Formula; Space group; Functional; Result
As3 Cs5 Si1; No. 62; r²SCAN+rVV10; "average atomic basin volume of cesium from Bader analysis 37.9 Å^3; average atomic basin volume of silicon from Bader analysis 17.5 Å^3; average atomic basin volume of arsenic from Bader analysis 44.5 Å^3"
K2 Np1 O6 Tb1; No. 225; DFT-r2SCAN; "NN Np–O separation 2.01 Å; NN Tb–O separation 2.26 Å; NN K–O separation 3.02 Å"
Cl7 Cs2 Pa1; No. 15; r²SCAN+rVV10; calculated direct band gap with SOC 2.15 eV
Nb3 Ta1 Zr1; No. 63; DFT-r2SCAN; "average atomic basin volume of zirconium from Bader analysis 16.8 Å^3; average atomic basin volume of tantalum from Bader analysis 19.1 Å^3; average atomic basin volume of niobium from Bader analysis 19.5 Å^3"